Calculations on the Pt-Cu-Ni-Al compound Pt6CuNi3Al6 [I4mm, #107] with vdW-DF-C09 (remark: doubtful: it includes the strain energy of another functional's geometry) yield a mixing energy relative to Pt3Cu2Al3 and Pt3Ni2Al3 in the P4mm structure of -15.59 meV/atom.